Calculated properties

formula & space group & system & method & remark & ΔE_sub [eV] \\
\hline
tetragonal Ti2Ir2Au & P4/mbm & Co_{Ir} center, 1 in 12 & PBEsol & - & 0.67 \\
CrCoP & Pnma & Te substituting for P, 1 in 8 & PBEsol & - & 3.59 \\
wurtz-stannite Ag2CdSnS4 & - & Pb_{Ag} center, 1 in 8 & vdW-DF2 & doubtful: it includes the strain energy of another functional's geometry & 0.06 \\
cubic KTaO3 & Pm-3m & S_{O} center, 1 in 24 & r2SCAN & - & 4.66 \\
CdHg2ZnS4 & I-42m & boron substitutional on zinc, site fraction 1/4 & LDA & doubtful: it includes the strain energy of another functional's geometry & 1.88 \\
triclinic SnSi6C4Ge3 & P1 & In_{Si} center (site 1 of 6), 1 in 18 & HSE06 & - & -1.18 \\
MgCd3Hg2Te6 & C2 & In substituting for Hg (site 2 of 2), 1 in 6 & PBEsol & doubtful & 0.24 \\
trigonal Pb4Sn2STe5 & P3m1 & Bi_{Te} center (site 3 of 5), 1 in 20 & PBEsol & doubtful & 1.15 \\
Sr5MgZn2 & Fmmm & Ba substituting for Sr (9-fold site), 1 in 20 & r2SCAN & - & 0.10 \\
tetragonal Ca2MgCu4 & I4/mcm & Cd_{Mg} center, 1 in 4 & BEEF-vdW & - & 0.09 \\
trigonal TaMo3S7Se & P3m1 & Br_{S} center (site 3 of 7), 1 in 28 & r2SCAN+D3(BJ) & - & -0.15 \\
Mo3Al2C & P4132 & Cd substituting for Mo, 1 in 12 & OFR2 & doubtful: it includes the strain energy of another functional's geometry & 2.02 \\